DFT results

When the oxygen interstitial (O_i) in the vicinity of the monolayer MoS2/a-HfO2 interface (0.1 Å into the monolayer MoS2 from interface 1, bonded to 1 S at charge 0, bonded to 1 H + 1 Hf at charge -2, Fermi level at the VBM of monolayer MoS2, against O2 molecules) is calculated with HSE06+D3(BJ) (remark: one site in one model; the defect moves or rebonds away from this site; not checked against measurements), the defect formation energy in charge state -2 is 2.39 eV.
When CoSi2(110) slab with Co/Si termination carrying adsorbed Co(CH3N(CH3)CH2CHN(CH3)CH3) is calculated with RPBE//rev-vdW-DF2 (remark: the same calculation in rev-vdW-DF2 missed its lab check), the formation energy ΔEf with respect to solid cobalt and gaseous CH4, NH3 and H2 is 6.69 eV.
When CH2 on Al/Co-terminated CoAl(110) in the presence of preadsorbed CH3 (7.7 × 10¹⁴ cm⁻²) (supercell area of 0.91 nm²) is calculated with RPBE//rev-vdW-DF2 (remark: the same calculation in rev-vdW-DF2 missed its lab check on clean surfaces), the formation energy with CH4(g) and H2(g) as reference states is 2.27 eV and the adsorption energy penalty vs. the clean surface (positive = weaker binding) is 1.01 eV.
When surface-bound CH2CCHCC on aluminum-terminated NiAl(100) is calculated with r²SCAN+rVV10//rev-vdW-DF2 (remark: the same calculation in rev-vdW-DF2 missed its lab check), the formation energy with CH4(g) and H2(g) as reference states is 6.44 eV.
When SiH3SiHSiH3 adsorbed on Si-terminated IrSi(011) (axes b < a < c) precovered with 2.5 CH2CHCH2 per nm² (1.57 nm² cell) is calculated with optB88-vdW//rev-vdW-DF2 (remark: the same calculation in rev-vdW-DF2 missed its lab check on clean surfaces; the layer rearranges into a higher form than its reference, and a lower one may exist; an adsorbate has partly split), the formation energy with SiH4(g) and H2(g) as reference states is -1.05 eV.
When O interstitial in an amorphous Ga-Zn mixed oxide (Ga:Zn = 1:2 by moles of metal) (at a site where it rests at charge 0 as a peroxide ion, with O bonded to Zn at 1.97 Å, Ga at 2.21 Å, Zn at 2.24 Å, and O bonded to Zn at 1.93 Å, Zn at 2.00 Å, Fermi level at the conduction band minimum, against ½O2) is calculated with DD-PBE0 (remark: a learned potential made the glass; not checked against measurements, and a related check on crystals missed; one site in one model; includes a lasting rearrangement of the glass), the formation energy in charge state -2 is -3.04 eV.
When O interstitial in 3:2:1 (In:Ga:Zn) amorphous In-Ga-Zn oxide (mean over 4 sites with 2 In + 1 Ga around the defect's anion, Fermi level at the conduction band minimum, against ½O2) is calculated with HSE06 hybrid DFT (remark: a learned potential made the glass; not checked against measurements, and a related check on crystals missed), the formation energy in charge state -2 is -0.74 eV.
We ran r2SCAN meta-GGA on interstitial hydrogen close to the interface of SiO2 with the (1-100) face of 4H-SiC (5.6 Å into the 4H-SiC from interface 2, bonded to 1 C at charge +1, bonded to 4 Si at charge -1, Fermi level at the VBM of 4H-SiC, against H2 molecules) (remark: one site in one model; not checked against measurements) and found that its defect formation energy in charge state +1 is 1.07 eV, its defect formation energy in charge state 0 is 2.99 eV and its defect formation energy in charge state -1 is 3.76 eV.
We ran HSE06 (relaxed in HSE06) on F interstitial in 2:2:1 (In:Ga:Zn) amorphous In-Ga-Zn oxide (site where it relaxes to a fluoride ion in charge state -1, F coordinated to two In atoms at 2.18 and 2.32 Å, EF at the CBM, relative to ½F2) (remark: a learned potential made the glass; not checked against measurements; one site in one model) and found that its formation energy in charge state -1 is -3.33 eV.
We ran HISS on an O-vacancy defect close to the Al2O3-on-InAs(001) interface (InAs termination: In) (3.2 Å into the amorphous Al2O3 from interface 2, the lower cation-terminated (001) face of InAs against Al2O3, at a site bonded to 3 Al, Fermi level at the VBM of InAs, against O2 molecules) (remark: one site in one model; not checked against measurements) and found that its defect formation energy in charge state +1 is 5.56 eV.
When substitutional Ga on an Hf site near the amorphous HfO2/amorphous InGaZnO4 interface (0.6 Å into the amorphous HfO2 from interface 2, at a site bonded to 8 O, Fermi level at the VBM of amorphous InGaZnO4, against α-Ga and hcp Hf) is calculated with r2SCAN meta-GGA (remark: one site in one model; not checked against measurements), the defect formation energy in charge state +1 is 6.63 eV, the defect formation energy in charge state 0 is 7.24 eV and the defect formation energy in charge state -1 is 7.97 eV.
When Rh(CO)2 on Al/Rh-terminated RhAl(110) in the presence of preadsorbed Al(CH3) (5.9 × 10¹⁴ cm⁻²) (supercell area of 1.01 nm²) is calculated with r²SCAN+rVV10//rev-vdW-DF2 (remark: the same calculation in rev-vdW-DF2 missed its lab check on clean surfaces), the formation energy ΔEf with respect to solid rhodium and gaseous CH4, H2O and H2 is 2.50 eV and the adsorption energy penalty vs. the clean surface (positive = weaker binding) is -0.09 eV.
We ran HISS on interstitial molecular O2 in amorphous In-Ga-Zn-O with In:Ga:Zn of 1:4:1 (located by a void, where at net charge 0 it sits as triplet molecular O2, one O free of metal bonds and the other forming a 2.50 Å In–O bond, electron chemical potential at the CBM, gaseous O2 as reference state) (remark: a learned potential made the glass; not checked against measurements, and a related check on crystals missed; without dispersion; one site in one model) and found that its formation energy in charge state 0 is 1.38 eV, its formation energy in charge state -1 is -0.07 eV and its formation energy in charge state -2 is -1.41 eV.
When O interstitial in 2:1:2 (In:Ga:Zn) amorphous In-Ga-Zn oxide (mean over sites, Fermi level at the conduction band minimum, against ½O2) is calculated with HSE06 hybrid DFT (remark: a learned potential made the glass; not checked against measurements, and a related check on crystals missed), the formation energy in charge state -2 is -0.66 eV.
When CCHCHCCO adsorbed on the Pt(111) surface is calculated with optB88-vdW//rev-vdW-DF2 (remark: the same calculation in rev-vdW-DF2 missed its lab check), the formation energy relative to CH4(g), H2O(g) and H2(g) is 6.00 eV.
We ran r²SCAN+rVV10//rev-vdW-DF2 on Zr(C2H4)Cp2Cl adsorbed on Al-terminated D023-ZrAl3(110) (remark: the same calculation in rev-vdW-DF2 missed its lab check) and found that its formation energy ΔEf with respect to solid zirconium and gaseous CH4, HCl and H2 is 9.92 eV.
We ran r²SCAN+rVV10//rev-vdW-DF2 on surface-bound CH2 on aluminum-terminated Ni2Al3(10-11) (remark: the same calculation in rev-vdW-DF2 missed its lab check) and found that its formation energy with CH4(g) and H2(g) as reference states is 0.30 eV.
We ran RPBE//rev-vdW-DF2 on CH3O adsorbed on Al/Cu-terminated η2-CuAl(001) (axes b < c < a) (remark: the same calculation in rev-vdW-DF2 missed its lab check) and found that its formation energy relative to CH4(g), H2O(g) and H2(g) is 0.24 eV.
We ran optB88-vdW//rev-vdW-DF2 on SiH3 on the (321) surface of molybdenum precovered with 3.0 (CH3)3CN species per nm² (supercell area of 1.67 nm²) (remark: the same calculation in rev-vdW-DF2 missed its lab check on clean surfaces; the layer has a lower arrangement that the search missed; the search may have missed a lower arrangement of the layer) and found that its formation energy with SiH4(g) and H2(g) as reference states is -2.40 eV.
When an atom of carbon bound to the silicon-terminated (110) face of Mo3Si already covered with 3.0 CO units per square nanometer (supercell area of 1.35 nm²) is calculated with rev-vdW-DF2 (remark: this method missed its lab check on clean surfaces), the formation energy with CH4(g) and H2(g) as reference states is 2.39 eV and the adsorption energy penalty vs. the clean surface (positive = weaker binding) is -0.02 eV.
When atomic Ta adsorbed on Al-terminated Al3Ta(110) precovered with 8.6 F per nm² (1.4 nm² cell) is calculated with rev-vdW-DF2 (remark: this method missed its lab check on clean surfaces; the surface itself rearranges), the formation energy with solid elemental Ta as reference is 1.68 eV and the adsorption energy penalty vs. the clean surface (positive = weaker binding) is -0.52 eV.
We ran DD-PBE0 on O interstitial in an amorphous Ga-Zn mixed oxide (Ga:Zn = 1:5 by moles of metal) (site where it relaxes to a peroxide ion at charge 0, O bonded to Zn (2.02, 2.03, 2.10 Å) and its partner O to Zn (1.96, 2.16 Å), EF at the conduction band bottom, against ½O2) (remark: a learned potential made the glass; not checked against measurements, and a related check on crystals missed; one site in one model) and found that its formation energy in charge state 0 is 0.80 eV.
When AlH(CH3) adsorbed on aluminum-terminated RuAl(100) with a precoverage of 3.1 cyclopentadienyl per nm² (supercell area of 1.61 nm²) is calculated with optB88-vdW//rev-vdW-DF2 (remark: the same calculation in rev-vdW-DF2 missed its lab check on clean surfaces), the formation energy using bulk aluminum and the gas-phase CH4 molecule as references is 0.09 eV.
We ran RPBE//rev-vdW-DF2 on atomic Ir adsorbed on Al/Ir-terminated IrAl(110) precovered with 6.8 Al(CH3) per nm² (supercell area of 1.02 nm²) (remark: the same calculation in rev-vdW-DF2 missed its lab check on clean surfaces; the layer rearranges into a higher form than its reference, and a lower one may exist) and found that its formation energy with solid elemental Ir as reference is -0.22 eV and its adsorption energy penalty vs. the clean surface (positive = weaker binding) is -1.75 eV.